Calculated properties

[HSE06] Co5B2 (C2/c): density of states within about 0.4 eV of the Fermi level = 0.236 states/eV per atom, spin polarisation near the Fermi level = -21.69 %, largest spin moment on one atom = 1.931 μB
[HSE06] Fe3Co2PtNi2 (Fmmm) (remark: doubtful: the cell isn't fully relaxed): energy of formation = -0.3 eV/atom
[PBEsol] NiVSb2 (P6_3/mmc): energy of formation = -0.1 eV/atom
[HSE06] NbSnS2Se2 (R3m), at 3 GPa: calculated band gap = 0.0 eV
[PBEsol] BaLaZnNbO6 (P1): lattice constant a = 5.665 Å, lattice constant b = 5.666 Å, lattice constant c = 5.686 Å, density = 6.756 g/cm³, mean distance to the nearest neighbour = 2.099 Å, shortest distance from Ba to its first shell of neighbours = 2.613 Å
[LDA] Ca2NCl (R-3m), sheared by +3% between the [1-100] and [11-20] axes (remark: doubtful): hole mass (harmonic mean over directions) = 1.937 m_e
[r2SCAN] Pt2CuAl (Cmmm): volume = 14 Å³/atom
[r2SCAN] Cd3ZnSeTe3 (P3m1): hole mass (harmonic mean over directions) = 0.267 m_e, shear modulus (Hill average) = 16.13 GPa, Young's modulus (Hill average) = 43.21 GPa, elastic constant C11 = 66.54 GPa, elastic constant C12 = 35.36 GPa